DFT results

tetragonal Pb3Sn (P-4m2), in the GePb3 lattice | DFT (LDA) | calculated VBM–CBM gap 0.0 eV
tetragonal HfO6SnSr2 (I4/m), ε_[110] = +2%, uniaxial | SevenNet-0+D3(BJ) (machine-learned potential) | average volume per atom 14 A^3/atom
CuPt-ordered InP0.5As0.5, ε_[0001] = -1%, uniaxial | GFN1-xTB (tight binding) | frequency of the lowest Γ-point optical mode (negative values denote imaginary frequencies) 26.96 cm^-1
trigonal C3Ge3NbSi5 (P3m1), ε_biax = +3.6% in the (0001) plane, all other strains zero | GFN1-xTB (tight binding) | DOS within ~0.4 eV of EF 0.533 states/eV per atom | total energy per atom referenced to zero strain 26.15 meV/atom | avg. in-plane stress (+ = tension) 6.457 GPa